First-principles data

Formula  Space group  Case  Functional  Remark  Result
CV2  P-3m1  +2% biaxial strain in the (11-20) plane  r²SCAN  -  strain component in the direction normal to (11-20) -1.011 %
V2NiAs  P21/m  -  r²SCAN  -  computed bandgap energy 0.00 eV
In8B2AsPSb8  C222  -  MACE-MPA-0 (machine-learned potential)  -  bulk elastic modulus 49 GPa
ordered Zr0.5Ti0.5Si0.75Ge0.25Te  Fmm2  -  rev-vdW-DF2  doubtful  DOS within ~0.4 eV of E_F 0.258 states/eV per atom
aluminum orthoniobate (AlNbO4)  P2_12_12  -0.5% biaxial strain in the (100) plane  LDA  -  computed bandgap energy 2.24 eV
epsilon-dititanium nitride  P4_2/mnm  -1.5% uniaxial strain along [001]  OFR2  -  DOS within ~0.2 eV of E_F 0.465 states/eV per atom; strain energy per atom 3.702 meV atom⁻¹; σ (uniaxial, tension positive) -6.508 GPa
ordered InGaS0.5Te2.5  Cm  +3% biaxial strain in the (100) plane  HSE  -  maximum distance from S to its first-shell neighbors 2.603 Å; strain component in the direction normal to (100) -0.847 %
intermetallic MgLa2  I4/mmm  -  SevenNet-0 (machine-learned potential)  doubtful: it relaxed to a cell whose proportions differ from the given one's by over 8%  bulk elastic modulus 33 GPa
potassium silver platinum fluoride KAgPtF6  P312  -1% biaxial strain in the (0001) plane  r²SCAN  -  strain component in the direction normal to (0001) 2.026 %
uranium cobalt germanide UCo6Ge6  P6/mmm  +0.8% uniaxial strain along [11-20]  GGA-PBEsol  -  strain energy per atom 0.684 meV atom⁻¹; σ (uniaxial, tension positive) 1.972 GPa
AlBAs2  R3m  -  HSE  -  computed minimum direct band gap 1.361 eV
intermetallic V5W2  R-3m  -  GGA-PBEsol  -  volume 13.7 Å³ per atom